Computed values

Co substituting for W at the (211) twin boundary in C11b WSi2, one solute atom per 0.85 nm²
functional: r2SCAN
remark: not checked against measurements
segregation energy from a substitutional site in bulk WSi2 (negative if bound) (most stable site): -0.78 eV